{"compound": "monoclinic Mo2 Nb1 Ti1", "space_group": "C2/m, no. 12", "method": "PBEsol", "mean distance from the Ti site to its 8 nearest neighbours [Å]": 2.741}
{"compound": "trigonal ordered In0.375Al0.625N", "space_group": "P3m1, no. 156", "method": "PET-OMAD-S+D3(BJ) (machine-learned potential)", "volume [Å³/atom]": 12}
{"compound": "trigonal Ga1 In1 N1 Sb1", "space_group": "P3m1, no. 156", "method": "PET-OMat-S (machine-learned potential)", "volume [Å³/atom]": 22}
{"compound": "Na2Ca2SbAs", "space_group": "Pmm2", "method": "MACE-MPA-0 (machine-learned potential)", "remark": "doubtful: it relaxed to a cell whose proportions differ from the given one's by over 8%", "lowest optical phonon at the zone centre (negative if imaginary) [cm⁻¹]": -43.68}
{"compound": "trigonal I3 Sc1", "space_group": "P-31m, no. 162", "method": "rev-vdW-DF2", "volume [Å³/atom]": 38}
{"compound": "PtNiSi2", "space_group": "Pmc21", "system": "-3.6% uniaxial strain along [010]", "method": "PBEsol", "longest distance from Ni to its first shell of neighbours [Å]": 2.760, "mean transverse strain [%]": 1.256}
{"compound": "Mg4GeSiO8", "space_group": "P3m1", "system": "+1.6% uniaxial strain along [0001], other dimensions held", "method": "r2SCAN", "hole mass (harmonic mean over directions) [m_e]": 4.103, "energy relative to the unstrained cell [meV/atom]": 2.706, "uniaxial stress, positive in tension [GPa]": 5.533}
{"compound": "Co7Rh", "space_group": "Amm2", "method": "MACE-MPA-0 (machine-learned potential)", "formation energy [eV/atom]": 0.0}